Calculated properties

At the DFT-r2SCAN level, EuAgAs (space group P63/mmc) shows a nearest neighbours (Ag–As) of 2.61 Å and a nearest neighbours (Eu–Ag) of 3.29 Å. At the DFT-r2SCAN level, Sc2FePdC (space group P4/mmm) shows a nearest neighbours (Fe–C) of 1.83 Å, a nearest neighbours (Sc–C) of 2.28 Å and a nearest neighbours (Sc–Pd) of 2.92 Å. At the DFT-r2SCAN level, KC2O2N7 (space group P21/c) shows a nearest neighbours (N–N) of 1.13 Å, a nearest neighbours (O–N) of 1.23 Å, a nearest neighbours (C–N) of 1.33 Å and a nearest neighbours (K–O) of 2.83 Å. According to DFT-r2SCAN, Cu6Zn2Sn (space group C2/m) has a nearest neighbours (Cu–Zn) of 2.46 Å, a nearest neighbours (Cu–Cu) of 2.52 Å and a nearest neighbours (Cu–Sn) of 2.64 Å.